Calculations on IrNb5 (Cmmm) (lattice fixed to that of V5Ir) with r2SCAN meta-GGA yield a DOS within ~0.2 eV of E_F of 0.575 states/eV per atom.
With HSE06 hybrid DFT, we obtain for RuNi2Zn3 (P4/mmm) a calculated electronic band gap of 0.00 eV.
With HSE06 hybrid DFT, we obtain for ordered Zr0.25Ti0.75S2 (R-3m) (external pressure of 3 GPa) a calculated minimum direct band gap of 0.226 eV.
Calculations on PtNa2I6 (R-3) with rVV10 yield a stiffness matrix element C13 of 13.41 GPa, a stiffness matrix element C33 of 25.10 GPa, a stiffness matrix element C44 of 10.16 GPa and a ν_VRH of 0.308.